## L12 NbRh₃, nonmagnetic calculation
r²SCAN results
elastic shear modulus: 159 GPa
elastic modulus: 399 GPa